Simulation summary

The band of the Hf-O stretch of O bonded to C and Hf (mixed with the rock of CH3 bonded to C; skeletal bend at CH bonded to two C and O; 2 modes per cell) at the reacting site after the step O-H* + Hf(OiPr)4 → O-Hf(OiPr)3* + iPrOH on α-cristobalite SiO2(101) slab bearing 4.9 single silanols (≡Si-OH) per square nanometer of surface (lateral cell size 1.6 nm²) was studied in r2SCAN+rVV10 (remark: the product may have lower forms), where its mean length of the stretching bonds equals 1.997 Å, its Cartesian force constant between the bond's two atoms (along the bond) equals 14.9 eV/Å² and its share of the named motion in the band equals 37 %.
Within DFT (PBEsol), the band of the antisymmetric C-H stretch of CH3 bonded to C (3 modes per cell) at the reacting site after the step O-H* + GaEt3 → O-GaEt2* + C2H6 on hydroxylated m-HfO2(-111) with 2.3 terminal and 2.3 bridging OH groups per nm² (lateral cell size 1.3 nm²) (remark: the product may have lower forms) is found to have a mean length of the stretching bonds of 1.105 Å.
The band of the Ga-O stretch of OH bonded to Ga (one mode per cell) at the reacting site before the step O-Si(SiCl3)Cl2* + H2O → O-Si(SiCl3)Cl(OH)* + HCl (earlier: Si2Cl6 binds at O-H and loses Cl as HCl; SiCl3 = trichlorosilyl) on amorphous InGaZnO4 surface carrying 6.9 × 10¹⁴ OH/cm² (lateral cell size 1.2 nm²) was studied in r2SCAN+rVV10 (remark: one small patch, and a learned potential made the glass), where its mean length of the stretching bonds equals 1.825 Å and its Cartesian force constant between the bond's two atoms (along the bond) equals 16.1 eV/Å².
Within DFT (PBEsol), the band of the symmetric C-H stretch of CH3 bonded to Si (3 modes per cell) at the reacting site after the step O-H* + SiMe3(NMe2) → O-SiMe3* + HNMe2 on β-Si3N4(0001) with 6.0 OH and 6.0 NH per nm² (1.5 nm² cell) (remark: the product may have lower forms) is found to have a mean length of the stretching bonds of 1.104 Å.
The band of the O-H stretch of OH bonded to Si (3 modes per cell) at the reacting site after the step O-H* + SiMe3(NMe2) → O-SiMe3* + HNMe2 on OH-terminated Si(111) (one OH per surface Si atom) (lateral cell size 1.2 nm²) was studied in DFT (PBEsol) (remark: an idealized termination; the product may have lower forms), where its mean length of the stretching bonds equals 0.977 Å.
Within DFT (PBEsol), the band of the Pt-C stretch of CH bonded to two C and Pt (mixed with the skeletal bend at CH bonded to two C and Pt; one mode per cell) at the reacting site after the step Pt(MeCp)Me3 → C9H15Pt* + H* (Pt(MeCp)Me3 dissociates at a C-H bond of the ring's methyl) on Ru(0001) + 1/4 ML O (hcp hollows, 2×2) (lateral cell size 1.0 nm²) (remark: the product may have lower forms) is found to have a mean length of the stretching bonds of 2.299 Å.